compound  symmetry  functional  electronic part of the relative permittivity (εel)  lattice contribution to the permittivity ε_latt  refractive index n  linear birefringence  sub-bandgap reflectance  electronic polarizability volume [Å³ per formula unit]
SrHfGe₂O₇  #5  r2SCAN meta-GGA  3.37  8.77  1.84  0.045  0.087  16.0